Computed values

[r²SCANh] As₇Ca₈F₈GeMg₈O₃₂ (space group #5): mass density = 3.80 g/cm^3, energy relative to competing phases = 26 meV atom⁻¹